Calculated properties

| Compound | Space group | System | Method | Result |
|---|---|---|---|---|
| CaPbC2O6 | R-3 | - | SCAN | volume per atom 13 Å3/atom |
| ScGeNO2 | I212121 | lattice parameters set to ScHfNO2 values | DFT-r2SCAN | average electron effective mass 0.41 m₀ |